Calculated properties

| Compound | Space group | Case | Functional | Remark | Result |
|---|---|---|---|---|---|
| YRu2GeSi | I4mm | +3% biaxial strain in the (001) plane | DFT-PBEsol | - | strain energy Es 25.04 meV/atom; mean in-plane stress σ∥ (positive = tensile) 8.015 GPa |
| Ga2Al2N3P | Cmm2 | +1.5% biaxial strain in the (001) plane, other dimensions held | MS0 | - | strain energy Es 6.258 meV/atom; mean in-plane stress σ∥ (positive = tensile) 4.969 GPa |
| PdNi2Al | P4/mmm | -0.5% uniaxial strain along [001] | EAM (force field) | - | strain energy Es 0.045 meV/atom; longitudinal stress in uniaxial tension (+) or compression (−) -0.211 GPa |
| rhombohedral Ba3Sb2O8 | R-3m, No. 166 | (0001) biaxial strain, ε = -1.2% | PET-OMat-S (machine-learned potential) | - | strain energy Es 1.504 meV/atom; mean in-plane stress σ∥ (positive = tensile) -1.130 GPa |
| rhombohedral YZnPO | R-3m, No. 166 | sheared by +6.75% between the [1-100] and [11-20] axes | DFT-PBEsol | - | strain energy Es 13.99 meV/atom; τ_shear 4.127 GPa |
| tetragonal MgCdZn2S4 | P-42m, No. 111 | +2% biaxial strain parallel to (001), zero out-of-plane strain | DFT-PBEsol | - | strain energy Es 7.293 meV/atom; mean in-plane stress σ∥ (positive = tensile) 2.631 GPa |
| Li2MgCdBiSb | Pmm2 | +5.4% shear strain between [001] and [100] | DFT-PBEsol | - | strain energy Es 5.974 meV/atom; τ_shear 1.417 GPa |
| Ruddlesden-Popper Sr2TiO4 | I4/mmm | +4.5% shear strain between [100] and [001] | DFT-r2SCAN | - | strain energy Es 6.246 meV/atom; τ_shear 3.264 GPa |
| hexagonal Al2InP3 | P6_322, No. 182 | (10-10) biaxial strain, ε = -2.4% | GFN1-xTB (tight binding) | - | strain energy Es 6.581 meV/atom; mean in-plane stress σ∥ (positive = tensile) -2.393 GPa |
| Al5As4Sb | I-4m2 | -0.5% uniaxial strain along [001] | PET-OMat-S+D3(BJ) (machine-learned potential) | - | strain energy Es 0.127 meV/atom; longitudinal stress in uniaxial tension (+) or compression (−) -0.328 GPa |
| tetragonal Ge2Si | I4_1/amd, No. 141 | +2% biaxial strain parallel to (110), zero out-of-plane strain | DFT-r2SCAN | - | strain energy Es 9.446 meV/atom; mean in-plane stress σ∥ (positive = tensile) 3.502 GPa |
| zinc-blende BN | - | uniaxial [111] strain of -0.5% | PET-OMat-S+D3(BJ) (machine-learned potential) | - | strain energy Es 0.539 meV/atom; longitudinal stress in uniaxial tension (+) or compression (−) -5.377 GPa |
| orthorhombic ordered TlI0.5Cl0.5 | Amm2, No. 38 | (001) biaxial strain, ε = +1% | DFT (LDA) | - | strain energy Es 1.126 meV/atom; mean in-plane stress σ∥ (positive = tensile) 0.562 GPa |
| TiO2(B) | - | uniaxial [001] strain of +1% | rigid-ion Morse (force field) | doubtful: it relaxed to a cell whose proportions differ from the given one's by over 8% | strain energy Es 0.319 meV/atom; longitudinal stress in uniaxial tension (+) or compression (−) 0.702 GPa |
| open-framework Si (Si24) | Cmcm | +0.8% uniaxial strain along [010] | DFT-r2SCAN | - | strain energy Es 0.817 meV/atom; longitudinal stress in uniaxial tension (+) or compression (−) 1.509 GPa |
| rhombohedral Sb2Te3 | R-3m, No. 166 | uniaxial [1-100] strain of -0.8% | r2SCAN+rVV10 | - | strain energy Es 0.396 meV/atom; longitudinal stress in uniaxial tension (+) or compression (−) -0.459 GPa |